Calculated properties

aqueous cleavage of the Si-O bond of Si(CH3)(OH)2-OSiH3 (a cluster model of a low-k organosilicate) by water (helped by H2PO4⁻), 3 added explicit waters, c(etchant) = 1 mol/L, along the associative path | r2SCAN-D4/SMD//B3LYP-D4 (remark: this method missed its lab check) | relative Gibbs energy of the pre-reactive complex (25 °C, separated reactants as zero) 8.3 kJ/mol | free energy ΔG of the reaction intermediate referenced to infinitely separated reactants (adduct, 25 °C) 76.0 kJ/mol | Gibbs free energy of the product complex relative to the separated reactants at 25 °C 16.4 kJ/mol